We ran LAK on r2SCAN geometries on 3C-SiC (F-43m) with B on 6.25% of the C sites (3.0×10²¹ cm⁻³) (periodic array of neutral dopants, at the undoped r2SCAN lattice, no spin-orbit coupling) (remark: not checked against measurements; the Fermi level is uncertain) and found that its Fermi level below the valence band edge is 0.195 eV and its Fermi level below the conduction band edge is 1.982 eV. We ran TASK on r2SCAN+rVV10 geometries on 2H-MoS2:P (P63/mmc, [P] = 7.7×10²⁰ cm⁻³, 2.08% of S sites) (layered bulk, periodic dopants (q = 0), undoped r2SCAN+rVV10 cell, w/o SOC) (remark: not checked against measurements) and found that its Fermi level below the valence band edge is 0.368 eV and its Fermi level below the conduction band edge is 1.505 eV. When Zn-doped InAs (F-43m, 5.6×10²⁰ cm⁻³, 3.12% of In sites substituted) (neutral dopants in a periodic supercell, lattice constants fixed at the undoped r2SCAN+rVV10 values, without SOC) is calculated with TASK on r2SCAN geometries (remark: not checked against measurements), the Fermi level below the valence band edge is 0.184 eV and the Fermi level below the conduction band edge is 0.860 eV. When In-doped Ge (Fd-3m, 2.0×10²⁰ cm⁻³, 0.463 at.% substitutional In) (neutral dopants in a periodic supercell, undoped r2SCAN lattice parameters, without SOC, CBM taken at L) is calculated with r2SCAN (remark: not checked against measurements), the Fermi level below the valence band edge is 0.148 eV and the Fermi level below the conduction band edge is 0.573 eV. When GaAs (F-43m) with Cd on 3.12% of the Ga sites (6.9×10²⁰ cm⁻³) (periodic array of neutral dopants, at the undoped r2SCAN lattice, no spin-orbit coupling) is calculated with TASK on r2SCAN geometries (remark: not checked against measurements), the Fermi level below the valence band edge is 0.218 eV and the Fermi level below the conduction band edge is 1.697 eV. We ran r2SCAN on Al-doped Ge (Fd-3m, 2.0×10²⁰ cm⁻³, 0.463 at.% substitutional Al) (neutral dopants in a periodic supercell, undoped r2SCAN lattice parameters, without SOC, CBM taken at L) (remark: not checked against measurements) and found that its Fermi level below the valence band edge (undoped host with as many holes in jellium) is 0.153 eV. We ran HSE06 on r2SCAN geometries on InAs (F-43m) with a substitutional carbon concentration of 1.1×10²¹ cm⁻³ (6.25% of the arsenic sublattice) (neutral dopants in a periodic supercell, lattice constants fixed at the undoped r2SCAN+rVV10 values, without SOC) (remark: not checked against measurements) and found that its Fermi level below the valence band edge is 0.281 eV and its Fermi level below the conduction band edge is 0.481 eV. We ran TASK on r2SCAN geometries on Si3Ge (P-4m2) with B on 0.694% of the Si sites (2.5×10²⁰ cm⁻³) (ordered alloy, periodic array of neutral dopants, site beside 4 Si, at the undoped r2SCAN lattice, site symmetry -42m, no spin-orbit coupling) (remark: not checked against measurements; another form is close in energy, and other methods may prefer it) and found that its Fermi level below the valence band edge (undoped host with as many holes in jellium) is 0.164 eV. We ran TASK on r2SCAN geometries on InAs (F-43m) with a substitutional cadmium concentration of 1.1×10²¹ cm⁻³ (6.25% of the indium sublattice) (neutral dopants in a periodic supercell, lattice constants fixed at the undoped r2SCAN+rVV10 values, without SOC) (remark: not checked against measurements) and found that its Fermi level below the valence band edge (undoped host with as many holes in jellium) is 0.290 eV. We ran LAK on r2SCAN geometries on Be-doped InAs (F-43m, 6.6×10²⁰ cm⁻³, 3.7% of In sites substituted) (neutral dopants in a periodic supercell, lattice constants fixed at the undoped r2SCAN+rVV10 values, without SOC) (remark: not checked against measurements) and found that its Fermi level below the valence band edge (undoped host with as many holes in jellium) is 0.195 eV. When heavily Al-doped Si3Ge (P-4m2) with 1.56% substitution on the Ge sublattice (1.9×10²⁰ cm⁻³) (ordered alloy, periodically repeated neutral dopants, lattice constants fixed at the undoped r2SCAN values, no SOC) is calculated with TASK on r2SCAN geometries (remark: not checked against measurements), the Fermi level below the valence band edge (undoped host with as many holes in jellium) is 0.138 eV. We ran TASK on r2SCAN geometries on substitutional Si_(1−x)Tl_x (Fd-3m, x = 3.12%, [Tl] = 1.5×10²¹ cm⁻³) (non-SOC calculation, ordered array of neutral impurities, host at its undoped r2SCAN lattice constants) (remark: not checked against measurements) and found that its Fermi level below the valence band edge (undoped host with as many holes in jellium) is 0.444 eV. When Be-doped InP (F-43m, 7.3×10²⁰ cm⁻³, 3.7% of In sites substituted) (neutral dopants in a periodic supercell, lattice constants fixed at the undoped r2SCAN+rVV10 values, without SOC) is calculated with r2SCAN (remark: not checked against measurements), the Fermi level below the valence band edge is 0.186 eV and the Fermi level below the conduction band edge is 1.282 eV. When Si (Fd-3m) with In on 3.12% of the Si sites (1.5×10²¹ cm⁻³) (periodic array of neutral dopants, at the undoped r2SCAN lattice, no spin-orbit coupling) is calculated with TASK on r2SCAN geometries (remark: not checked against measurements), the Fermi level below the valence band edge (undoped host with as many holes in rigid bands) is 0.445 eV and the density of states at the Fermi level (undoped host with as many holes in rigid bands) is 5.7e+21 per eV per cm³. When SiGe (F-43m) with Al on 3.12% of the Si sites (7.3×10²⁰ cm⁻³) (ordered alloy, periodic array of neutral dopants, at the undoped r2SCAN lattice, no spin-orbit coupling) is calculated with LAK on r2SCAN geometries (remark: not checked against measurements), the Fermi level below the valence band edge (undoped host with as many holes in rigid bands) is 0.289 eV and the density of states at the Fermi level (undoped host with as many holes in rigid bands) is 4.1e+21 per eV per cm³. We ran TASK on r2SCAN geometries on Al-doped Si (Fd-3m, 3.9×10²⁰ cm⁻³, 0.781 at.% substitutional Al) (non-SOC calculation, ordered array of neutral impurities, host at its undoped r2SCAN lattice constants) (remark: not checked against measurements) and found that its Fermi level below the valence band edge (undoped host with as many holes in rigid bands) is 0.187 eV and its density of states at the Fermi level (undoped host with as many holes in rigid bands) is 3.2e+21 per eV per cm³.